DFT results

When initially clean amorphous HfO$_2$ after adsorption of 10.0 HCl/nm² (1.20 nm² cell) is calculated with r2SCAN+rVV10 (remark: a rebuilt layer, which a real surface needn't reach; from a provisional projection; one patch of a glass that a learned potential made), the mean ICOHP in the unmodified structure for the back bonds to Hf that remain intact when surface O binds 1 added H and is lifted is -4.57 eV and the mean ICOHP per surviving O–Hf back bond on the modified surface (lifted surface O bonded to 1 of the added H atoms) is -4.69 eV.